Crystal & System & Theory & Remark & Result \\
\hline
In-Ga-Zn oxide (amorphous, 1:1:4 metal atomic ratio) & Zn atom (bonded to 4 O; 2.93 Å from the defect) at interstitial H (charge +1; as a hydroxyl; nearest metals Ga at 2.5 Å, Zn at 2.5 Å, Zn at 2.5 Å, Zn at 2.6 Å and Zn at 2.9 Å) & HSE06 on r2SCAN geometries & such values missed their lab check; a learned potential made the glass & quadrupole coupling C_Q of ⁶⁷Zn -17.5 MHz \\
amorphous InGaZnO4 & Zn atom (bonded to 5 O; 3.46 Å from the defect) at an O vacancy (charge +2; the missing O was bonded to 1 In and 2 Zn; nearest metals In at 2.2 Å, Zn at 2.4 Å, Zn at 2.5 Å, Ga at 2.7 Å and Ga at 2.8 Å) & HSE06 on r2SCAN geometries & such values missed their lab check; a learned potential made the glass & quadrupole coupling C_Q of ⁶⁷Zn 25.0 MHz \\
amorphous Ga-Zn-O with Ga:Zn = 1:2 & Zn atom (bonded to 4 O; 3.62 Å from the defect) at an O vacancy holding one H (charge -1; as H on metal; the missing O was bonded to 2 Ga and 1 Zn; nearest metals Ga at 1.6 Å, Ga at 1.7 Å, Zn at 2.1 Å, Zn at 2.6 Å and Zn at 3.5 Å) & HSE06 on r2SCAN geometries & such values missed their lab check; a learned potential made the glass; metals trap two of the electrons, and in HSE06 such forms are almost never as stable as charge +1 & quadrupole coupling C_Q of ⁶⁷Zn 31.6 MHz \\
In-Ga-Zn oxide (amorphous, 2:1:2 metal atomic ratio) & Zn atom (bonded to 6 O at 1.95 to 2.46 Å), quenched structure 4, no defects & r2SCAN meta-GGA & such values missed their lab check; a learned potential made the glass & quadrupole coupling C_Q of ⁶⁷Zn -26.3 MHz; field-gradient asymmetry η 0.87 \\
amorphous In-Zn-O with In:Zn = 1:3 & Zn atom (bonded to 3 O and 1 H; to 4 O without the defect; 1.68 Å from the defect) at an O vacancy holding one H (charge -1; as H on metal; the missing O was bonded to 4 Zn; nearest metals Zn at 1.3 Å, Zn at 1.7 Å, Zn at 1.7 Å, Zn at 2.8 Å and In at 3.3 Å) & r2SCAN meta-GGA & such values missed their lab check; a learned potential made the glass; it may ionize in a larger cell; metals trap two of the electrons, and in HSE06 such forms are almost never as stable as charge +1; includes a lasting rearrangement of the glass & quadrupole coupling C_Q of ⁶⁷Zn 10.1 MHz; field-gradient asymmetry η 0.41 \\
amorphous In-Zn-O with In:Zn = 1:1 & Zn atom (bonded to 4 O at 1.93 to 2.01 Å) (the higher in coupling of 2 such), quenched structure 2, no defects & r2SCAN meta-GGA & such values missed their lab check; a learned potential made the glass & quadrupole coupling C_Q of ⁶⁷Zn 19.3 MHz; field-gradient asymmetry η 0.60 \\
In-Ga-Zn oxide (amorphous, 4:1:1 metal atomic ratio) & Zn atom (bonded to 4 O; 2.85 Å from the defect) at an O vacancy (charge +2; the missing O was bonded to 2 In and 2 Zn; nearest metals In at 2.0 Å, Zn at 2.4 Å, In at 2.7 Å, Zn at 2.8 Å and In at 3.4 Å) & r2SCAN meta-GGA & such values missed their lab check; a learned potential made the glass; includes a lasting rearrangement of the glass & quadrupole coupling C_Q of ⁶⁷Zn -29.9 MHz; field-gradient asymmetry η 0.70 \\
In-Ga-Zn oxide (amorphous, 3:1:2 metal atomic ratio) & Zn atom (bonded to 4 O at 1.97 to 2.07 Å), quenched structure 4, no defects & HSE06 on r2SCAN geometries & such values missed their lab check; a learned potential made the glass & quadrupole coupling C_Q of ⁶⁷Zn 27.8 MHz \\
In-Ga-Zn oxide (amorphous, 5:1:6 metal atomic ratio) & Zn atom (bonded to 4 O at 1.95 to 2.04 Å) (the higher in coupling of 2 such), quenched structure 4, no defects & LAK on r2SCAN geometries & such values missed their lab check; a learned potential made the glass & quadrupole coupling C_Q of ⁶⁷Zn 18.8 MHz \\
In-Ga-Zn oxide (amorphous, 5:1:3 metal atomic ratio) & Zn atom (bonded to 5 O at 2.04 to 2.23 Å), quenched structure 2, no defects & LAK on r2SCAN geometries & such values missed their lab check; a learned potential made the glass; the sign means little, as η is near 1 & quadrupole coupling C_Q of ⁶⁷Zn -12.9 MHz \\
In-Ga-Zn oxide (amorphous, 1:3:2 metal atomic ratio) & Zn atom (bonded to 4 O at 1.88 to 2.05 Å), quenched structure 4, no defects & r2SCAN meta-GGA & such values missed their lab check; a learned potential made the glass & quadrupole coupling C_Q of ⁶⁷Zn -20.9 MHz; field-gradient asymmetry η 0.85 \\
amorphous In-Ga-Zn oxide (In:Ga:Zn = 4:2:3) & Zn atom (bonded to 4 O; 3.28 Å from the defect) at an O vacancy holding two H (charge +2; as one H on metal and a hydroxyl; the missing O was bonded to 4 In; nearest metals In at 2.1 Å, In at 2.3 Å, In at 2.6 Å, In at 2.6 Å and In at 3.3 Å) & r2SCAN meta-GGA & such values missed their lab check; a learned potential made the glass & quadrupole coupling C_Q of ⁶⁷Zn -19.1 MHz; field-gradient asymmetry η 0.74 \\